Calculated properties

| Formula | Case | Method | Remark | Isotropic ⁶⁹Ga hyperfine coupling a [MHz] | Axial ⁶⁹Ga hyperfine coupling b (A∥ = a + 2b) [MHz] |
|---|---|---|---|---|---|
| hexagonal GaN | nearest-neighbor Mg_Ga–Ca_Ga pair, charge 0, spin 1, about C1 symmetry, nucleus: Ga with 4 N at 1.93 to 1.95 Å, 5.38 Å from the atom with the most spin | PBEsol on HSE06 geometries | the isotropic part lacks core polarization | -25.6 | 1.11 |